| Compound | Symmetry | Case | Theory | Ionization energy [eV] |
|---|---|---|---|---|
| BaFe2P2O8 | P-1 | (100) surface, 8.1 Å film | r²SCAN | 4.4 |
| (112̄0)-oriented SnSi₃ surface | P3m1, #156 | 6.0 Å film, hydrogen-capped | HSEsol | 5.5 |